Computed values

[r2SCAN] tetragonal CsLuInF7 (P4mm, #99): density = 4.69 g/cm³, formation energy with respect to competing phases = 66 meV per atom, atomization energy per atom = 4.82 eV atom⁻¹
[r2SCAN+rVV10] orthorhombic KTlTe3 (Imm2, #44): density = 5.95 g/cm³, formation energy with respect to competing phases = 8 meV per atom, atomization energy per atom = 2.69 eV atom⁻¹
[r2SCAN] monoclinic Ga2S3 (Cc): density = 3.56 g/cm³, formation energy with respect to competing phases = -32 meV per atom, atomization energy per atom = 3.72 eV atom⁻¹; vs expt.: density 3.65 g/cm³ (298 K), cohesive energy 3.92 eV per atom (heats of formation)
[r2SCAN] V3Rh (Pm-3n): density = 7.94 g/cm³, formation energy with respect to competing phases = -57 meV per atom, atomization energy per atom = 5.23 eV atom⁻¹, electronic density of states at the Fermi level N(EF) = 0.50 per eV per atom
[HSE06+D3] hexagonal TiSe2 (P6_3/mmc, #194): density = 5.48 g/cm³, formation energy with respect to competing phases = 132 meV per atom; vs expt.: TiSe2 (hexagonal, P-3m1): density 5.26 g/cm³
[r2SCAN] cubic PaPt3 (Pm-3m, #221): density = 18.68 g/cm³, formation energy with respect to competing phases = 172 meV per atom, atomization energy per atom = 6.77 eV atom⁻¹, electronic density of states at the Fermi level N(EF) = 0.88 per eV per atom
[r2SCAN] cubic ordered Zr0.5Ti0.5N (Fd-3m, #227): density = 6.43 g/cm³, formation energy with respect to competing phases = 52 meV per atom, atomization energy per atom = 6.88 eV atom⁻¹, electronic density of states at the Fermi level N(EF) = 0.39 per eV per atom
[r2SCAN] LaEu3Pd4 (Im-3m): density = 8.96 g/cm³, formation energy with respect to competing phases = 39 meV per atom, atomization energy per atom = 4.07 eV atom⁻¹, electronic density of states at the Fermi level N(EF) = 0.60 per eV per atom
[r2SCAN+rVV10] orthorhombic K2AgInP2 (Ibam, #72): density = 3.73 g/cm³, formation energy with respect to competing phases = 39 meV per atom, atomization energy per atom = 2.88 eV atom⁻¹
[r2SCAN] HfNiSi3 (Cmmm): density = 7.27 g/cm³, formation energy with respect to competing phases = 31 meV per atom, atomization energy per atom = 5.54 eV atom⁻¹, electronic density of states at the Fermi level N(EF) = 0.18 per eV per atom
[r2SCAN] monoclinic BaCl2·2H2O (P2_1/c, #14): density = 3.11 g/cm³, formation energy with respect to competing phases = -6 meV per atom, atomization energy per atom = 3.87 eV atom⁻¹; vs expt.: density 3.1 g/cm³ (monoclinic, 298 K)
[r2SCAN+rVV10] tetragonal BiSBr (P4/nmm, #129): density = 5.88 g/cm³, atomization energy per atom = 2.87 eV atom⁻¹; vs expt.: BiSBr (Pnma): density 6.83 g/cm³ (298 K, X-ray)